Simulation summary

substrate-free HfO2 film 3 cation layers thick, cut parallel to the (-111) plane of the monoclinic P21/c crystal, pristine surface by one-shot HSE06 on r²SCAN+rVV10 orbitals and geometries (remark: not checked against measurements; the k-mesh can miss a band edge) => ionisation energy (mean of both faces) 7.59 eV, E_ea averaged over the two sides 1.93 eV, theoretical band-gap energy (counting any surface states) 5.66 eV